Calculations on SnPb$_3$Se$_4$ in No. 221 with PET-MAD-S 1.6 (machine-learned potential) yield a Voigt–Reuss–Hill shear modulus of 22.76 GPa, a Young's modulus (Voigt–Reuss–Hill average) of 58.94 GPa, a ΔH$_{mix}$ relative to PbSe (Fm$\bar{3}$m) and SnSe (Fm$\bar{3}$m) of 3.495 meV atom⁻¹, a Poisson's ratio (Hill) of 0.295, a longitudinal sound velocity v$_l$ (polycrystalline) of 3.221 km s⁻¹ and a polycrystalline transverse sound velocity of 1.738 km s⁻¹.
With PBEsol, we obtain for the (010) surface plane of TaNb$_2$P$_3$ in No. 9 (t$_{film}$ = 7.0 Å) a specific surface energy of 2.61 J/m².
With r2SCAN, we obtain for Al replacing Si (AlSi) in Ge$_7$Si in No. 31 (site fraction 1/4) a calculated HOMO-LUMO gap of 0.000 eV.
Calculations on NiCu$_2$Al in No. 166 with MACE-MPA-0 (machine-learned potential) yield a C44 of 55.71 GPa, a Poisson's ratio (Hill) of 0.307, a longitudinal sound velocity v$_l$ (polycrystalline) of 5.426 km s⁻¹, a polycrystalline transverse sound velocity of 2.864 km s⁻¹ and a Debye characteristic temperature from elastic data of 411.0 K.